ordered KMg0.5Cd0.5Br3 (#31), gap: G0W0, wavelength: 589, thickness: 500 by r2SCAN with independent particles and G0W0's gap, at 589 nm → refractive index at 589 nm (for photon energies below the direct gap) 1.76, birefringence at 589 nm (if below the direct band gap) 0.005
PbTh2O5 (C2/m) by r2SCAN+rVV10 → calculated VBM–CBM gap 3.25 eV
CoV4Ge3 (#162) by DFT-PBEsol → formation energy from the elements -0.30 eV per atom
WNiCsCl6 (#156) by r2SCAN+U+rVV10 (remark: the magnetic order is undecided) → net magnetic moment μ 0.00 Bohr magnetons per atom
VMnNi2Sb2 (P-4m2) by r2SCAN+rVV10 → D_calc 7.72 g/cm3, E_compound − E_competing phases 7 meV/atom, energy of cohesion 4.29 eV per atom, DOS at EF 0.61 per eV per atom
In4CaCl6 (#128) by r2SCAN+rVV10 → formation energy from the elements -1.46 eV per atom
SrCsSb (#129) by DFT-PBE → D_calc 3.87 g/cm3, E_compound − E_competing phases -73 meV/atom, energy of cohesion 2.48 eV per atom
BeCaO2 (#122) by DFT (r2SCAN) → net magnetic moment μ 0.00 Bohr magnetons per atom
Mo2TiC2 (#60) by DFT (r2SCAN) → cell volume per atom 11.6 A^3/atom
SiOS (#6) by hybrid DFT (HSE06) → calculated VBM–CBM gap 3.91 eV
Tl3Mg5Sm (#38) by DFT (r2SCAN) → D_calc 6.71 g/cm3, E_compound − E_competing phases 5 meV/atom, DOS at EF 0.42 per eV per atom
GaGeO4H (#26), spin polarization neglected by DFT (r2SCAN) → D_calc 5.37 g/cm3, energy of cohesion 4.65 eV per atom
Sc3Li6Si5 (#71) by DFT-PBE → formation energy from the elements -0.39 eV per atom
SrCs3F5 (#38) by hybrid DFT (HSE06) → calculated VBM–CBM gap 7.10 eV
VS (Cmcm) by DFT (r2SCAN) → calculated smallest direct band-gap energy Eg,dir 1.35 eV
AgCs2AsCl6 (#38) by r2SCAN+rVV10 → formation energy from the elements -1.46 eV per atom